Computed values

intermetallic Co₃Pt (100) surface (I4/mmm, #139), 3.6-Å-thick slab | HSEsol (remark: doubtful: the cells may be in different spin or electronic states, so their differences needn't come from the stated change) | magnetic moment: 1.64 μB/atom
lithium chromium diphosphate (P2₁, #4) | DFT (r2SCAN) | maximum spin magnetic moment on a single atom: 2.561 Bohr magnetons
intermetallic Ba₃Sr₂Pt, thin (100)-oriented layer, ~9 Å thick, indexed on the ordered crystal's axes, outermost Ba replaced by Ca | DFT (r2SCAN) | vacuum work function: 2.80 eV
rutile-type calcium dichloride, Na dopant on a Ca site, 1 of 8 replaced | rMS-RPBEl (remark: doubtful: it includes the strain energy of another functional's geometry) | energy of substitution: 4.87 eV
magnesium vanadium iodide Mg₂VI₆ (C2/m, #12), freestanding sheet, 2 layers thick | r2SCAN+D3(BJ) | energy of cleavage: 0.21 J/m²
TiTaIr2Co4 (P4mm), Ru substituting for Ir, 1 in 8 | hybrid DFT (HSE06) | near-Fermi-level density of states (DOS, window half-width ≈ 0.4 eV): 0.340 states/eV per atom
Pt2GaSi (P21/m) | v2-sregTM | near-Fermi-level density of states (DOS, window half-width ≈ 0.4 eV): 0.234 states/eV per atom
TiSiNbGe₃ (100) surface (C2, #5), 6.4-Å-thick slab | rev-vdW-DF2 | near-Fermi-level density of states (DOS, window half-width ≈ 0.2 eV): 0.548 states/eV per atom
strontium rhodium boride SrRh₂B₂ (Fddd, #70), (010) slab, 9.3-Å-thick slab | vdW-DF3-opt1 | near-Fermi-level density of states (DOS, window half-width ≈ 0.2 eV): 0.460 states/eV per atom
TaNb2VS10 (Pm) | HSE06+D3 (remark: doubtful: the cell and its end members may not have kept one structure) | mixing enthalpy with respect to Pm Nb₃VS₁₀ and Pm Ta₃VS₁₀: 0.020 meV/atom
GaAl₃BAs₅ (Imm2, #44) | DFT (PBEsol) | directional harmonic mean hole mass ⟨1/mh*⟩⁻¹: 0.206 m_0 | Voigt–Reuss–Hill shear modulus: 45.43 GPa | E_VRH: 114.5 GPa | Hill-averaged Poisson ratio: 0.260 | calculated Vickers hardness (empirical relation): 6.860 GPa
intermetallic Mg₂Ga (P6̄2m, #189), Cd dopant on a Mg site (next to 6 Ga and 6 Mg), 1 of 24 replaced | DFT (r2SCAN) | energy of substitution: -0.03 eV
mitrofanovite Pt₃Te₄, Au dopant on a Pt site (next to 6 Te), 1 of 12 replaced | TM (remark: doubtful: it includes the strain energy of another functional's geometry) | energy of substitution: 1.30 eV
intermetallic Ta₃W₃Mo (R3m, #160), Re dopant on a Mo site, 1 of 4 replaced | DFT (PBEsol) | energy of substitution: -0.38 eV
zirconium platinum antimonide Zr₆PtSb₂ (P31m, #157), Pb dopant on a Sb site, 1 of 12 replaced | DFT (r2SCAN) | lattice constant a: 7.861 angstrom | unit-cell edge length c: 3.710 angstrom | average bond length at the dopant site (9 nearest neighbors): 3.047 angstrom | change in average atomic volume: 0.233 %
MnSb2 (Pa-3), (111) surface, 7.5 Å film | hybrid DFT (HSE06) | computed Eg: 0.00 eV
MgScCo4B4 (P4/mmm), neutral B vacancy (site 1 of 2), 40-atom cell, from the pure elements | PET-OMat-S (machine-learned potential) | ΔEf: 1.92 eV
Y3CuAl3Si2 (P-62m), (10-10) surface, 17.8 Å film | MS-B86bl | vacuum work function: 2.72 eV
Ga₆AlInAs₆Sb₂ (Pm, #6) | vdW-DF3-opt2 (remark: doubtful: it includes the strain energy of another functional's geometry) | mixing enthalpy with respect to R3m Ga₃AlAs₃Sb and R3m Ga₃InAs₃Sb: -0.942 meV/atom
Au2InBi (P-6m2) | DFT (r2SCAN) | computed Eg: 0.00 eV
magnesium lanthanum antimonide Mg₈LaSb₆ (R3̄, #148), As dopant on a Sb site, 1 of 12 replaced | optB86b-vdW | near-Fermi-level density of states (DOS, window half-width ≈ 0.4 eV): 0.232 states/eV per atom
hafnium oxide Hf₄O, thin (010)-oriented layer, approximately 14 Å thick, with Sn on the outermost Hf sites | DFT (PBEsol) | mean nearest-neighbor separation: 2.261 angstrom | separation of the outermost nuclei along the surface normal: 13.56 angstrom | nearest-neighbour separation between a substitutional atom and the host film: 2.465 angstrom
calcium iridium silicide Ca₂Ir₃Si (R3̄m, #166), neutral H interstitial, 24-atom supercell, elemental reference states | DFT (PBEsol) | ΔEf: -0.21 eV
nickel germanide Ni₅Ge (Cmmm, #65), (010) slab, 5.2-Å-thick slab | DFT (r2SCAN) | magnetic moment: 0.32 μB/atom